Simulation summary

When Se (Pm-3m) is calculated with LDA, the theoretical band gap is 0.00 eV. In the lab, Se (hexagonal tellurium structure) shows a band gap of 1.8 eV (298 K).